Q: What does r2SCAN give for AgPd6AuSn4 (space group P-3m1) (at 3 GPa) (remark: doubtful)?
A: The electronic DOS in a window of about ±0.4 eV centered on the Fermi energy is 0.310 states/eV per atom.

Q: What does rev-vdW-DF2 give for NbW3S8 (space group Imm2) (-3% biaxial strain in the (010) plane, other dimensions held)?
A: The electronic DOS in a window of about ±0.4 eV centered on the Fermi energy is 0.299 states/eV per atom, the strain energy is 31.30 meV atom⁻¹ and the half-trace of the in-plane stress tensor (compression negative) is -9.504 GPa.

Task: estimate the r2SCAN result for Fe9Pt2Pd (space group P4/mmm).
Answer: electronic DOS in a window of about ±0.4 eV centered on the Fermi energy 0.875 states/eV per atom, DOS spin polarization near EF -71.59 % and largest atomic spin magnetic moment 3.073 Bohr magnetons

Task: estimate the PBE result for Ta2S5 (space group Pmm2).
Answer: electronic DOS in a window of about ±0.4 eV centered on the Fermi energy 0.324 states/eV per atom

Task: estimate the optB86b-vdW result for Pb3Ge7C2 (space group Cm) (on the lattice of Sn3Ge7C2).
Answer: electronic DOS in a window of about ±0.4 eV centered on the Fermi energy 0.316 states/eV per atom

Task: estimate the PBE result for KRe2S6 (space group Fd-3m) (at 8 GPa).
Answer: electronic DOS in a window of about ±0.4 eV centered on the Fermi energy 0.796 states/eV per atom

Q: What does r2SCAN give for Ta3Si4C5Ge2 (space group Cm)?
A: The electronic DOS in a window of about ±0.4 eV centered on the Fermi energy is 0.268 states/eV per atom.

Q: What does WC give for IrCo (space group R-3m) (-2.4% biaxial strain in the (0001) plane, other dimensions held)?
A: The electronic DOS in a window of about ±0.4 eV centered on the Fermi energy is 1.243 states/eV per atom and the largest atomic spin magnetic moment is 1.292 Bohr magnetons.

Q: What does r2SCAN give for Ti4Ta3VC8 (space group C2/m) (+2.4% uniaxial strain along [001]) (remark: doubtful: the average over energy may be far from the value at the Fermi level itself, and can even change the other way)?
A: The electronic DOS in a window of about ±0.4 eV centered on the Fermi energy is 0.337 states/eV per atom.

Q: What does optB88-vdW give for Cu2PBr (space group P-6m2) (at 6 GPa)?
A: The electronic DOS in a window of about ±0.4 eV centered on the Fermi energy is 0.333 states/eV per atom.

Q: What does PBE+D3(BJ) give for Al2B4N5As (space group P3m1) (at 6 GPa)?
A: The electronic DOS in a window of about ±0.4 eV centered on the Fermi energy is 0.168 states/eV per atom.

Task: estimate the PBE result for lautite (CuAsS).
Answer: electronic DOS in a window of about ±0.4 eV centered on the Fermi energy 0.106 states/eV per atom

Q: What does revTPSS give for TaMo2Cu2Al6 (space group Cm) (+1.6% biaxial strain in the (001) plane)?
A: The electronic DOS in a window of about ±0.4 eV centered on the Fermi energy is 0.445 states/eV per atom, the strain energy is 4.634 meV atom⁻¹ and the half-trace of the in-plane stress tensor (compression negative) is 3.095 GPa.

Q: What does LDA give for Au2AgPb (space group P-6m2) (at 0.5 GPa) (remark: doubtful)?
A: The electronic DOS in a window of about ±0.4 eV centered on the Fermi energy is 0.344 states/eV per atom.

Task: estimate the PBEsol result for Au3Cu3Sn5Bi (space group P3m1) (+0.8% biaxial strain in the (0001) plane).
Answer: electronic DOS in a window of about ±0.4 eV centered on the Fermi energy 0.363 states/eV per atom, strain energy 1.182 meV atom⁻¹ and half-trace of the in-plane stress tensor (compression negative) 1.260 GPa

Task: estimate the PBE result for Bi2Te (space group P-3m1) (remark: doubtful).
Answer: electronic DOS in a window of about ±0.4 eV centered on the Fermi energy 0.531 states/eV per atom

Task: estimate the r2SCAN result for W2TiMoO8 (space group Cm).
Answer: electronic DOS in a window of about ±0.4 eV centered on the Fermi energy 0.281 states/eV per atom

Task: estimate the r2SCAN result for Co3NiSi8 (space group C2/m) (+1% uniaxial strain along [010], other dimensions held).
Answer: electronic DOS in a window of about ±0.4 eV centered on the Fermi energy 0.266 states/eV per atom, strain energy 1.246 meV atom⁻¹ and applied uniaxial stress (σ > 0 for tension) 3.149 GPa

Task: estimate the TPSS result for TaSiC2 (space group P3m1) (P3m1 order with 38% unlike pairs).
Answer: electronic DOS in a window of about ±0.4 eV centered on the Fermi energy 0.305 states/eV per atom

Q: What does PBE give for TiV3O8 (space group Cmmm)?
A: The electronic DOS in a window of about ±0.4 eV centered on the Fermi energy is 0.480 states/eV per atom, the DOS spin polarization near EF is 89.03 % and the largest atomic spin magnetic moment is 1.020 Bohr magnetons.

Q: What does LDA give for Tm4CdHgS8 (space group F-43m) (remark: doubtful)?
A: The electronic DOS in a window of about ±0.4 eV centered on the Fermi energy is 2.089 states/eV per atom and the DOS spin polarization near EF is -90.61 %.

Q: What does PBEsol give for ordered NiGe0.25Si0.75 (space group P2_1/m) (on the lattice of Pt4GeSi3)?
A: The electronic DOS in a window of about ±0.4 eV centered on the Fermi energy is 0.398 states/eV per atom.

Q: What does PBEsol give for La-123 (Ba2LaCu3O7) (-1.5% biaxial strain in the (001) plane) (remark: doubtful)?
A: The electronic DOS in a window of about ±0.4 eV centered on the Fermi energy is 0.330 states/eV per atom and the strain energy is 5.727 meV atom⁻¹.

Q: What does PBE give for Li6In5Sn (space group P3m1)?
A: The electronic DOS in a window of about ±0.4 eV centered on the Fermi energy is 0.337 states/eV per atom.

Q: What does LDA give for TiSiGe (space group C2/m) (+1.2% biaxial strain in the (001) plane)?
A: The electronic DOS in a window of about ±0.4 eV centered on the Fermi energy is 0.333 states/eV per atom, the strain energy is 3.395 meV atom⁻¹ and the half-trace of the in-plane stress tensor (compression negative) is 3.016 GPa.

Task: estimate the rev-vdW-DF2 result for Ti2Nb3VN6 (space group P3m1).
Answer: electronic DOS in a window of about ±0.4 eV centered on the Fermi energy 0.502 states/eV per atom

Q: What does r2SCAN give for Mn2Fe3Ni7 (space group Fmmm) (-0.5% biaxial strain in the (001) plane)?
A: The electronic DOS in a window of about ±0.4 eV centered on the Fermi energy is 0.637 states/eV per atom, the DOS spin polarization near EF is -50.69 % and the largest atomic spin magnetic moment is 3.348 Bohr magnetons.

Task: estimate the PBE result for W2MoN3 (space group P3m1) (+1% biaxial strain in the (0001) plane).
Answer: electronic DOS in a window of about ±0.4 eV centered on the Fermi energy 0.711 states/eV per atom and half-trace of the in-plane stress tensor (compression negative) 3.825 GPa

Q: What does LDA give for a 2D form of I?
A: The electronic DOS in a window of about ±0.4 eV centered on the Fermi energy is 0.504 states/eV per atom.

Q: What does PBEsol give for WMoN2 (space group R3) (-1.2% biaxial strain in the (11-20) plane)?
A: The electronic DOS in a window of about ±0.4 eV centered on the Fermi energy is 0.436 states/eV per atom, the strain energy is 7.106 meV atom⁻¹ and the half-trace of the in-plane stress tensor (compression negative) is -9.648 GPa.

Task: estimate the PBEsol result for ordered W0.75Mo0.25Si2 (space group C2/m) (at 8 GPa).
Answer: electronic DOS in a window of about ±0.4 eV centered on the Fermi energy 0.117 states/eV per atom

Task: estimate the r2SCAN result for Ba3HfNb2O9 (space group P4/mmm).
Answer: electronic DOS in a window of about ±0.4 eV centered on the Fermi energy 0.175 states/eV per atom